Task: estimate the RPBE at r²SCAN's lattice result for a N vacancy defect next to Si substituting for Al in 2H-aluminum nitride (charge state +1, Cs symmetry).
Answer: ⟨d(Si–N)⟩ over 3 N neighbors of the defect Si 1.801 Å